formula, symmetry, system, observed, theory, remark, low-frequency dielectric constant
rhombohedral YSc2AlO6, "R3, no. 146", -, -, DFT (r2SCAN), -, 15.6
rhombohedral Mg2Be3S2Se3, "R3m, no. 160", -, -, DFT (PBEsol), -, 8.1
wurtzite-derived Mg2PN3, -, +0.5% uniaxial strain along [001], -, r²SCAN+D3(BJ), -, 9.1
monoclinic Rb2YScSe3S, "Pm, no. 6", -, -, DFT (PBEsol), -, 14.1
rhombohedral NaLuPo2, "R-3m, no. 166", "+2.4% uniaxial strain along [11-20], other dimensions held", -, DFT (PBEsol), doubtful, 18.8
SrThBr6, R-3, "+2% biaxial strain in the (0001) plane, other dimensions held", -, DFT (PBEsol), -, 7.7
monoclinic PbZn2SeTe2, "Cm, no. 8", on the lattice of PbCd2SeTe2, -, DFT (PBEsol), doubtful, 14.7
CaO3, Aea2, +0.5% biaxial strain in the (001) plane, -, DFT (PBEsol), -, 9.7
rhombohedral Zn2HfSnO6, "R3, no. 146", -, -, DFT (r2SCAN), -, 16.7
trigonal SrCa2Se3, "P-3m1, no. 164", -, -, DFT (PBEsol), -, 11.9
monoclinic YAgSe2, "P2/m, no. 10", -, -, DFT (PBEsol), -, 16.3
Ca2H2O2ClBr, P3m1, on the lattice of Pb2H2O2ClBr, -, DFT (PBEsol), -, 10.8
triclinic ordered KInSi0.5Ge1.5O6, "P1, no. 1", -, -, DFT (r2SCAN), -, 7.6
trigonal BiGaTeO6, "P312, no. 149", -, -, DFT (r2SCAN), -, 24.1
rhombohedral RbK4CuSb2, "R-3m, no. 166", -, -, DFT (PBEsol), doubtful, 14.4
cubic ordered Hg0.25Zn0.75S, "P-43m, no. 215", -, -, DFT (r2SCAN), -, 10.8
tetragonal CuPN2, "I-42d, no. 122", -, -, DFT (r2SCAN), -, 10.3
trigonal SrZnCdF6, "P312, no. 149", -1% biaxial strain in the (0001) plane, -, DFT (r2SCAN), -, 8.1
MgZn2F6, P-31m, at 4 GPa, -, DFT (r2SCAN), -, 6.6
monoclinic LiAlS2O8, "C2/m, no. 12", -, -, DFT (r2SCAN), -, 15.6
triclinic ordered CuAlSTe0.5Se0.5, "P1, no. 1", -, -, DFT (r2SCAN), -, 9.0
K2TeBr4, I4/mmm, -, -, DFT (PBEsol), -, 7.8
cubic ordered Mg0.75Hg0.25S, "P-43m, no. 215", -, -, GAM, -, 9.7
Rb2LiGaF6, Fm-3m, -, -, DFT (PBEsol), -, 10.1
MgCdZnS3, R3m, -2% uniaxial strain along [11-20], -, DFT (PBEsol), -, 8.5
monoclinic FrAgCu2Se2, "C2/m, no. 12", +1% biaxial strain in the (010) plane, -, DFT (r2SCAN), -, 6.6
alpha-cristobalite silica, "P4_12_12, no. 92", -, "static permittivity = 3.81 (cristobalite, ceramic, microwave frequency)", r²SCAN+D3(BJ), -, 4.0
triclinic Bi2In2S5O, "P1, no. 1", -, -, DFT (PBEsol), -, 39.1
tetragonal Ca2SeH2, "I4/mmm, no. 139", -, -, DFT (PBEsol), -, 14.3
trigonal BaZrN2O8, "P-3m1, no. 164", -, -, DFT (PBEsol), -, 16.9
tetragonal BeZn3Te4, "P-4m2, no. 115", -, -, DFT (r2SCAN), -, 10.0
tetragonal Fr2AsCl5, "I4mm, no. 107", -, -, DFT (PBEsol), -, 6.9